With transition-state theory on r2SCAN+rVV10, we obtain for an isolated Pt adatom on Cu(100) under 3% biaxial tensile strain (remark: not checked against measurements; the prefactor is assumed, and may be tenfold off) a k_ex per path, adatom ↔ surface atom (T = 25 °C) of 6300 s⁻¹, a k_ex per path, adatom ↔ surface atom (T = 100 °C) of 340000 s⁻¹, a k_ex per path, adatom ↔ surface atom (T = 250 °C) of 3.2e+07 s⁻¹ and a k_ex per path, adatom ↔ surface atom (T = 400 °C) of 4e+08 s⁻¹.